Relaxed structures from a DFT study of interstitial Cu at the Ga core of the 30° Shockley partial in GaSb (F-43m)

They can include metastable forms and reference structures, such as a clean host or a free molecule. Learned potentials proposed many of the starting structures, and made any amorphous part.

The defect in the dipole's cell (CuGa288Sb288, charge +1), relaxed in r2SCAN:
577
Lattice="23.1983 -21.2788 1.0439 21.9976 21.2788 -0.9209 0 0 17.3492" pbc="T T T"
Sb 13.517 10.178 -0.389
Ga 31.074 11.066 -0.312
Sb 18.606 6.637 -0.198
Sb 26.128 6.625 -0.165
Ga 21.116 7.512 -0.163
Ga 28.621 7.507 -0.224
Sb 21.087 10.167 -0.176
Sb 28.591 10.157 -0.226
Ga 23.593 11.047 -0.17
Ga 16.043 11.051 -0.247
Sb 16.072 13.718 -0.218
Ga 26.094 14.587 -0.163
Ga 18.672 3.984 -0.127
Ga 26.197 3.974 -0.109
Sb 23.594 13.703 -0.132
Ga 18.596 14.594 -0.142
Sb 26.12 17.243 -0.083
Sb 18.657 17.253 -0.052
Ga 23.826 0.433 0.049
Ga 21.182 18.154 -0.024
Sb 14.02 -0.482 0.149
Ga 16.462 0.449 0.057
Ga 29.043 -3.094 0.245
Ga 14.036 -3.145 0.304
Sb 34.212 -3.883 0.416
Ga 11.61 -6.827 0.502
Ga 34.2 -6.57 0.529
Sb 11.628 -4.214 0.51
Sb 9.079 -7.582 0.642
Ga 6.609 -3.132 0.773
Ga 36.754 -3.047 0.91
Sb 6.651 -0.454 0.935
Ga 4.215 0.48 1.047
Sb 44.604 -0.458 1.181
Ga 42.133 0.45 1.242
Sb 4.568 3.121 1.306
Sb 36.939 -0.4 1.366
Ga 7.124 3.987 1.375
Sb 7.18 6.649 1.478
Ga 37.324 4.067 1.613
Sb 37.357 6.703 1.655
Ga 9.717 7.495 1.692
Sb 12.361 3.044 1.831
Sb 34.833 3.247 1.811
Ga 32.359 7.566 1.798
Sb 32.342 10.204 1.828
Ga 12.255 11.088 1.754
Ga 14.867 3.974 1.948
Sb 14.812 6.634 1.862
Sb 29.885 6.64 1.935
Sb 17.313 10.175 1.934
Sb 10.368 -0.675 2.004
Ga 29.939 3.987 1.996
Sb 22.373 6.625 2.015
Ga 17.33 7.515 1.956
Ga 24.874 7.505 2.005
Sb 24.842 10.158 1.994
Ga 27.34 11.037 1.951
Ga 19.829 11.052 1.991
Sb 19.843 13.711 2.03
Sb 27.332 13.688 1.986
Ga 22.354 14.596 2.048
Sb 32.521 -0.431 2.102
Sb 19.941 3.092 2.066
Sb 27.459 3.09 2.062
Ga 22.442 3.972 2.076
Sb 22.403 17.253 2.137
Ga 24.91 18.151 2.114
Sb 25.129 -0.454 2.208
Ga 20.096 0.443 2.241
Ga 27.618 0.438 2.161
Ga 22.772 -17.263 2.349
Sb 17.61 -0.45 2.288
Ga 12.736 0.436 2.262
Sb 20.268 -18.164 2.38
Sb 22.835 -14.609 2.429
Ga 25.346 -13.725 2.441
Ga 22.828 -6.64 2.439
Sb 22.765 -3.987 2.368
Ga 17.753 -3.103 2.394
Ga 25.264 -3.105 2.37
Ga 17.853 -13.703 2.492
Sb 17.854 -11.055 2.52
Sb 25.368 -11.067 2.472
Ga 20.352 -10.174 2.472
Ga 27.883 -10.19 2.519
Sb 20.328 -7.522 2.455
Sb 27.873 -7.53 2.492
Ga 15.314 -6.661 2.536
Sb 15.272 -4.007 2.482
Sb 30.317 -3.983 2.459
Ga 32.809 -3.05 2.48
Ga 30.388 -6.643 2.567
Ga 10.337 -3.264 2.616
Ga 34.819 0.717 2.557
Sb 32.94 -11.101 2.684
Ga 12.85 -10.22 2.661
Sb 12.835 -7.579 2.694
Sb 35.481 -7.505 2.731
Ga 7.826 -6.714 2.828
Sb 7.841 -4.072 2.888
Ga 38.013 -6.663 2.986
Ga 8.112 0.451 2.993
Sb 38.06 -3.994 3.05
Ga 40.618 -3.125 3.172
Sb 3.051 -0.459 3.221
Ga 0.579 0.458 3.287
Sb 40.899 -0.471 3.397
Ga 38.437 0.41 3.429
Sb 8.433 3.067 3.53
Sb 38.54 3.092 3.728
Ga 36.114 7.562 3.845
Ga 10.999 3.881 3.923
Sb 10.995 6.572 3.893
Ga 33.625 4.174 3.981
Sb 33.592 6.78 3.98
Ga 13.515 7.495 4.005
Sb 13.519 10.176 3.95
Ga 31.093 11.054 4.022
Sb 18.598 6.63 4.141
Ga 28.632 7.518 4.111
Sb 28.598 10.168 4.11
Ga 16.041 11.055 4.091
Sb 16.065 13.724 4.125
Sb 16.151 3.089 4.16
Sb 31.205 3.105 4.151
Ga 18.665 3.973 4.214
Ga 26.2 3.973 4.226
Sb 26.139 6.626 4.17
Ga 21.109 7.509 4.175
Sb 21.087 10.165 4.16
Ga 23.594 11.049 4.167
Sb 23.605 13.707 4.203
Ga 18.59 14.596 4.203
Ga 26.109 14.594 4.172
Sb 26.157 17.253 4.25
Ga 31.272 0.429 4.259
Sb 23.711 3.088 4.254
Sb 18.641 17.255 4.3
Ga 21.162 18.154 4.319
Sb 28.808 -0.451 4.386
Sb 21.394 -0.45 4.395
Ga 16.293 0.445 4.426
Ga 23.879 0.438 4.371
Sb 24.001 -18.159 4.511
Ga 26.524 -17.26 4.526
Ga 21.506 -3.102 4.528
Sb 13.792 -0.477 4.543
Ga 19.029 -17.268 4.567
Sb 19.085 -14.612 4.642
Sb 26.596 -14.604 4.614
Ga 21.586 -13.723 4.606
Sb 21.598 -11.066 4.638
Ga 24.105 -10.184 4.637
Sb 24.086 -7.528 4.618
Ga 26.595 -6.652 4.645
Ga 19.076 -6.643 4.626
Sb 19.016 -3.991 4.56
Sb 26.532 -3.996 4.564
Ga 14.009 -3.126 4.645
Ga 29.033 -3.097 4.597
Ga 29.121 -13.726 4.68
Sb 29.156 -11.061 4.703
Ga 16.606 -10.18 4.7
Sb 16.583 -7.532 4.69
Sb 34.178 -3.915 4.713
Sb 14.12 -11.084 4.796
Ga 31.683 -10.184 4.825
Sb 31.692 -7.5 4.769
Ga 11.547 -6.652 4.848
Ga 34.239 -6.641 4.892
Sb 11.523 -3.982 4.862
Sb 9.072 -7.576 4.979
Ga 6.669 -3.144 5.104
Ga 34.955 0.778 5.062
Sb 6.917 -0.478 5.211
Ga 36.902 -3.114 5.262
Ga 4.418 0.453 5.337
Sb 44.508 -0.456 5.554
Ga 42.032 0.458 5.638
Sb 4.596 3.11 5.632
Cu 34.955 -1.612 5.746
Sb 37.296 -0.428 5.705
Ga 7.139 3.979 5.694
Sb 7.191 6.644 5.803
Ga 37.348 4.058 5.92
Sb 37.365 6.696 5.99
Ga 9.723 7.494 6.022
Sb 34.87 3.208 6.084
Ga 12.257 11.081 6.094
Sb 12.321 3.024 6.188
Sb 14.799 6.617 6.205
Ga 32.352 7.575 6.182
Sb 32.34 10.21 6.186
Ga 14.847 3.95 6.293
Ga 29.931 3.986 6.302
Sb 22.376 6.625 6.349
Sb 29.88 6.64 6.276
Ga 17.32 7.505 6.293
Ga 24.876 7.504 6.337
Sb 17.309 10.167 6.269
Sb 24.841 10.156 6.33
Ga 19.827 11.045 6.326
Ga 27.339 11.033 6.29
Sb 27.326 13.682 6.33
Sb 32.699 -0.379 6.398
Sb 19.947 3.092 6.401
Sb 27.451 3.091 6.404
Ga 22.446 3.973 6.412
Sb 19.847 13.704 6.363
Ga 22.358 14.595 6.38
Ga 24.92 18.157 6.436
Ga 20.123 0.443 6.536
Ga 27.575 0.44 6.547
Sb 22.412 17.252 6.462
Sb 17.644 -0.455 6.558
Sb 25.098 -0.457 6.575
Sb 20.249 -18.158 6.726
Ga 22.76 -17.262 6.692
Sb 22.762 -3.989 6.712
Ga 17.755 -3.107 6.718
Ga 25.261 -3.108 6.714
Sb 22.828 -14.607 6.77
Ga 17.858 -13.705 6.826
Ga 25.339 -13.718 6.781
Sb 25.367 -11.061 6.81
Ga 20.352 -10.175 6.813
Sb 20.325 -7.523 6.799
Sb 27.879 -7.523 6.829
Ga 22.825 -6.643 6.781
Sb 15.275 -4.012 6.801
Sb 30.333 -3.974 6.806
Ga 12.569 0.42 6.762
Sb 17.854 -11.056 6.86
Ga 27.884 -10.184 6.86
Ga 15.32 -6.665 6.861
Ga 30.398 -6.638 6.913
Ga 32.842 -3.061 6.859
Sb 32.942 -11.103 7.022
Ga 12.849 -10.223 6.962
Sb 12.838 -7.584 6.958
Sb 35.487 -7.515 7.11
Ga 10.306 -3.26 7.14
Ga 7.819 -6.726 7.172
Ga 38.018 -6.664 7.341
Sb 7.817 -4.087 7.261
Sb 38.07 -3.999 7.471
Ga 40.608 -3.11 7.529
Sb 3.106 -0.451 7.479
Ga 7.939 0.477 7.499
Ga 0.632 0.459 7.563
Sb 10.291 -0.668 7.752
Sb 40.77 -0.445 7.803
Sb 8.394 3.089 7.886
Ga 38.3 0.525 8.014
Sb 38.518 3.173 8.1
Sb 10.985 6.579 8.235
Ga 36.112 7.566 8.181
Ga 10.977 3.893 8.272
Ga 33.63 4.008 8.318
Sb 33.628 6.664 8.301
Ga 13.51 7.496 8.344
Sb 13.519 10.174 8.291
Sb 28.592 10.155 8.448
Ga 16.045 11.046 8.428
Ga 31.074 11.065 8.362
Sb 16.169 3.087 8.496
Sb 31.168 3.118 8.482
Ga 18.671 3.984 8.547
Sb 18.605 6.637 8.477
Sb 26.128 6.625 8.51
Ga 21.115 7.512 8.511
Ga 28.622 7.504 8.452
Sb 21.087 10.167 8.499
Ga 23.593 11.047 8.504
Sb 16.078 13.711 8.465
Sb 23.594 13.703 8.543
Ga 18.6 14.594 8.534
Ga 26.093 14.588 8.511
Ga 31.408 0.479 8.61
Sb 23.706 3.085 8.594
Ga 26.197 3.974 8.568
Sb 26.12 17.243 8.591
Sb 18.668 17.253 8.629
Sb 21.339 -0.45 8.745
Sb 28.914 -0.449 8.684
Ga 16.462 0.449 8.732
Ga 23.828 0.433 8.723
Ga 21.189 18.155 8.652
Sb 24.012 -18.159 8.839
Sb 14.019 -0.483 8.823
Ga 19.032 -17.254 8.92
Ga 26.534 -17.263 8.851
Sb 26.601 -14.607 8.941
Ga 21.586 -13.718 8.948
Sb 19 -3.988 8.9
Sb 26.543 -3.988 8.902
Ga 21.493 -3.102 8.866
Ga 29.05 -3.097 8.947
Sb 19.083 -14.601 8.987
Ga 29.127 -13.738 9.011
Sb 21.604 -11.062 8.977
Sb 29.156 -11.071 9.038
Ga 16.594 -10.184 9.038
Ga 24.109 -10.18 8.977
Sb 16.566 -7.533 9.03
Sb 24.094 -7.524 8.955
Ga 19.06 -6.642 8.965
Ga 26.603 -6.645 8.982
Ga 14.036 -3.145 8.978
Sb 14.096 -11.065 9.132
Sb 31.687 -7.51 9.111
Sb 34.224 -3.887 9.105
Ga 31.679 -10.189 9.163
Ga 11.61 -6.828 9.176
Ga 34.203 -6.574 9.223
Sb 11.627 -4.215 9.183
Sb 9.079 -7.583 9.316
Ga 6.608 -3.131 9.447
Ga 36.771 -3.038 9.612
Sb 6.65 -0.454 9.608
Ga 4.215 0.48 9.72
Sb 44.602 -0.458 9.857
Ga 42.13 0.452 9.927
Sb 4.568 3.121 9.98
Ga 7.123 3.987 10.05
Sb 36.93 -0.395 10.099
Sb 7.18 6.648 10.153
Ga 37.317 4.074 10.309
Sb 37.355 6.707 10.338
Ga 9.716 7.496 10.367
Ga 12.255 11.09 10.43
Sb 12.36 3.043 10.505
Sb 34.836 3.225 10.509
Sb 14.812 6.633 10.538
Ga 32.36 7.564 10.472
Sb 32.342 10.202 10.5
Ga 14.867 3.974 10.623
Sb 29.886 6.635 10.609
Ga 17.33 7.514 10.631
Sb 17.313 10.173 10.611
Ga 27.34 11.038 10.625
Sb 10.368 -0.676 10.678
Sb 19.941 3.092 10.74
Sb 27.459 3.089 10.738
Ga 29.941 3.981 10.682
Sb 22.373 6.625 10.689
Ga 24.873 7.506 10.679
Sb 24.842 10.159 10.669
Ga 19.829 11.052 10.665
Sb 19.844 13.71 10.706
Sb 27.332 13.688 10.66
Ga 22.354 14.596 10.724
Sb 32.534 -0.443 10.829
Ga 27.621 0.437 10.839
Ga 22.441 3.972 10.75
Sb 22.405 17.252 10.814
Ga 24.912 18.151 10.789
Sb 25.13 -0.455 10.881
Ga 12.736 0.436 10.936
Ga 20.096 0.443 10.914
Ga 22.772 -17.263 11.025
Sb 22.764 -3.987 11.044
Ga 25.264 -3.106 11.049
Sb 17.61 -0.449 10.961
Sb 20.269 -18.163 11.06
Sb 22.835 -14.608 11.105
Ga 25.346 -13.725 11.116
Sb 25.368 -11.067 11.147
Ga 20.352 -10.174 11.148
Sb 20.328 -7.522 11.13
Ga 22.828 -6.64 11.114
Ga 17.752 -3.103 11.068
Ga 17.852 -13.701 11.171
Sb 17.854 -11.054 11.196
Ga 27.883 -10.189 11.194
Sb 27.873 -7.53 11.168
Ga 15.314 -6.661 11.21
Sb 15.271 -4.008 11.156
Sb 30.347 -3.984 11.15
Ga 32.857 -3.065 11.204
Ga 12.849 -10.22 11.335
Ga 30.387 -6.644 11.252
Ga 10.336 -3.264 11.289
Sb 32.94 -11.102 11.361
Sb 12.835 -7.579 11.368
Sb 35.477 -7.507 11.421
Ga 34.814 0.718 11.35
Ga 7.825 -6.714 11.501
Sb 7.841 -4.072 11.562
Ga 38.01 -6.658 11.66
Sb 38.067 -3.995 11.749
Ga 8.112 0.451 11.668
Ga 40.617 -3.125 11.845
Sb 3.054 -0.459 11.894
Ga 0.583 0.457 11.961
Sb 40.894 -0.471 12.076
Ga 38.431 0.4 12.185
Sb 8.433 3.066 12.204
Sb 38.543 3.09 12.41
Ga 36.11 7.569 12.525
Ga 10.999 3.881 12.598
Sb 10.995 6.572 12.568
Sb 13.517 10.177 12.627
Ga 33.623 4.178 12.664
Sb 33.589 6.783 12.655
Ga 13.515 7.497 12.68
Ga 31.093 11.055 12.694
Sb 16.151 3.089 12.835
Sb 31.207 3.095 12.831
Sb 18.598 6.63 12.817
Sb 26.139 6.626 12.843
Ga 28.632 7.519 12.783
Sb 21.087 10.165 12.836
Sb 28.598 10.169 12.782
Ga 23.594 11.049 12.842
Ga 16.04 11.058 12.766
Sb 16.061 13.725 12.8
Ga 26.109 14.594 12.847
Sb 23.71 3.088 12.928
Ga 18.665 3.974 12.889
Ga 26.199 3.973 12.901
Ga 21.109 7.509 12.85
Sb 23.605 13.706 12.879
Ga 18.586 14.595 12.877
Sb 26.158 17.253 12.926
Ga 23.878 0.438 13.043
Ga 31.268 0.417 12.99
Sb 18.64 17.254 12.974
Ga 21.161 18.153 12.995
Sb 28.803 -0.456 13.062
Sb 21.393 -0.449 13.068
Ga 16.293 0.445 13.101
Sb 24.002 -18.159 13.186
Ga 19.026 -17.266 13.247
Ga 26.524 -17.261 13.201
Sb 19.015 -3.991 13.235
Sb 26.537 -3.996 13.238
Ga 21.504 -3.101 13.201
Sb 13.792 -0.477 13.218
Sb 19.086 -14.61 13.319
Sb 26.596 -14.605 13.288
Ga 21.586 -13.721 13.282
Sb 21.599 -11.065 13.313
Ga 24.105 -10.183 13.312
Sb 24.086 -7.528 13.292
Ga 26.594 -6.651 13.32
Ga 19.076 -6.643 13.3
Ga 14.009 -3.126 13.319
Ga 29.041 -3.1 13.278
Ga 29.12 -13.727 13.355
Sb 29.155 -11.062 13.377
Ga 16.606 -10.178 13.376
Sb 16.583 -7.53 13.364
Sb 31.695 -7.505 13.443
Sb 34.246 -3.885 13.438
Sb 14.119 -11.08 13.471
Ga 31.68 -10.183 13.501
Ga 11.547 -6.652 13.522
Ga 34.215 -6.571 13.547
Sb 11.522 -3.982 13.536
Sb 9.072 -7.576 13.652
Ga 6.669 -3.144 13.779
Ga 36.814 -3.081 13.919
Sb 6.918 -0.478 13.886
Ga 34.901 0.707 13.861
Ga 4.42 0.453 14.012
Sb 44.516 -0.458 14.228
Ga 42.042 0.452 14.307
Sb 4.597 3.11 14.307
Sb 37.183 -0.462 14.362
Ga 7.139 3.979 14.368
Sb 7.191 6.644 14.478
Ga 37.346 4.069 14.591
Sb 34.877 3.205 14.749
Sb 37.366 6.704 14.666
Ga 9.723 7.496 14.697
Ga 12.254 11.094 14.766
Sb 12.321 3.025 14.862
Sb 14.799 6.618 14.88
Sb 29.878 6.645 14.948
Ga 32.349 7.582 14.854
Sb 17.308 10.168 14.944
Sb 32.339 10.216 14.86
Ga 14.847 3.951 14.968
Ga 29.93 3.992 14.972
Sb 22.376 6.626 15.024
Ga 17.32 7.506 14.969
Ga 24.877 7.504 15.011
Sb 24.841 10.156 15.005
Ga 19.826 11.045 15.001
Ga 27.339 11.033 14.964
Sb 19.846 13.704 15.037
Sb 27.327 13.682 15.004
Sb 32.745 -0.377 15.082
Sb 19.947 3.092 15.076
Sb 27.451 3.091 15.077
Ga 22.446 3.973 15.087
Ga 22.357 14.594 15.055
Sb 22.411 17.252 15.138
Ga 24.919 18.157 15.112
Sb 17.644 -0.454 15.232
Sb 25.092 -0.457 15.248
Ga 20.123 0.444 15.211
Ga 27.566 0.439 15.218
Sb 20.252 -18.162 15.399
Ga 22.76 -17.262 15.366
Sb 22.829 -14.607 15.444
Sb 22.76 -3.989 15.384
Ga 17.755 -3.106 15.393
Ga 25.257 -3.107 15.383
Ga 12.569 0.42 15.437
Ga 17.858 -13.7 15.501
Ga 25.34 -13.716 15.455
Sb 17.856 -11.052 15.535
Sb 25.369 -11.059 15.484
Ga 20.353 -10.173 15.488
Ga 27.885 -10.18 15.533
Sb 20.325 -7.521 15.474
Sb 27.883 -7.519 15.502
Ga 15.32 -6.663 15.535
Ga 22.826 -6.642 15.455
Sb 15.275 -4.011 15.476
Sb 30.367 -3.96 15.475
Ga 32.878 -3.014 15.509
Ga 12.848 -10.219 15.638
Sb 12.838 -7.581 15.634
Ga 30.4 -6.625 15.579
Sb 32.942 -11.102 15.695
Sb 35.472 -7.505 15.757
Ga 7.82 -6.727 15.846
Ga 10.307 -3.26 15.815
Sb 7.818 -4.087 15.936
Ga 38.002 -6.655 16.008
Sb 38.047 -3.991 16.11
Ga 40.591 -3.115 16.195
Sb 3.11 -0.452 16.155
Ga 0.636 0.458 16.237
Ga 7.939 0.477 16.174
Sb 10.291 -0.668 16.427
Sb 40.779 -0.453 16.469
Ga 38.303 0.495 16.593
Sb 8.394 3.089 16.561
Sb 38.517 3.15 16.755
Ga 10.977 3.893 16.947
Sb 10.985 6.58 16.909
Ga 36.11 7.571 16.853
Ga 33.633 4.024 16.958
Sb 33.624 6.676 16.976
Ga 13.509 7.499 17.018
Ga 31.389 0.491 17.207
Sb 16.17 3.087 17.17
Sb 31.17 3.131 17.151
Sb 23.706 3.085 17.269
Sb 21.338 -0.45 17.42
Sb 28.905 -0.444 17.356
Sb 24.013 -18.16 17.513
Ga 26.534 -17.263 17.526
Ga 21.493 -3.101 17.54
Ga 19.025 -17.261 17.589
Sb 26.601 -14.607 17.616
Ga 21.584 -13.72 17.622
Sb 24.094 -7.524 17.629
Ga 19.061 -6.641 17.64
Sb 19.001 -3.988 17.575
Sb 26.54 -3.987 17.569
Sb 19.082 -14.606 17.658
Ga 29.127 -13.738 17.685
Sb 21.603 -11.064 17.651
Sb 29.156 -11.07 17.712
Ga 16.594 -10.182 17.713
Ga 24.109 -10.18 17.65
Sb 16.566 -7.531 17.705
Ga 26.604 -6.644 17.654
Sb 14.096 -11.06 17.807
Ga 31.679 -10.188 17.835
Sb 31.686 -7.508 17.778
